Calculated properties

formula & space group & system & theory & result \\
\hline
Hf$_3$Si$_2$ (hafnium silicide) & #127 & - & r²SCAN & DOS near E$_F$ (about ±0.4 eV) 0.617 states/eV per atom \\
intermetallic Au$_4$Cu & #12 & V$_{Cu}^{0}$ defect, supercell of 30 atoms & r2SCAN+SOC & DOS near E$_F$ (about ±0.4 eV) 0.284 states/eV per atom \\
NbTeSe & #8 & - & r2SCAN+D3(BJ) & average bond length from Se to its 3 closest atoms 2.595 Å; average bond length from Te to its 3 closest atoms 2.802 Å \\
LiBa$_2$Sr$_2$Bi$_3$O$_{12}$ & #69 & - & HSE & computed bandgap energy 2.12 eV \\
ordered Ge$_{0.5625}$Si$_{0.4375}$ & #8 & V$_{Si}^{0}$ defect (site 1 of 7), 48-atom supercell, Si-rich conditions & GGA-PBEsol & E$_{form}$ 2.63 eV \\
Ga$_6$Al$_2$N$_5$As$_3$ & #1 & V$_{Al}^{0}$ defect (next to 2 N), 32-atom supercell, referenced to the pure elements & PET-MAD-S 1.6 (machine-learned potential) & E$_{form}$ 2.55 eV \\
ordered W$_{0.4}$Mo$_{0.6}$S$_{0.4}$Se$_{1.6}$ & #8 & nanosheet, 1 layer thick & rVV10 & electron affinity 4.01 eV \\
CoPtZn2 & Fm-3m & (110) surface, 6.2 Å film & HSE03 & computed bandgap energy 0.00 eV \\